{"compound": "TiTaVC2", "space_group": "C2", "method": "HSE12s", "average DOS within approximately ±0.4 eV of the Fermi level [states/eV per atom]": 0.327, "highest Gamma-point phonon wavenumber of the calculated cell [cm⁻¹]": 855.9, "mixing enthalpy with respect to Immm TiTa2C2 and Immm TiV2C2 [meV atom⁻¹]": 54.70}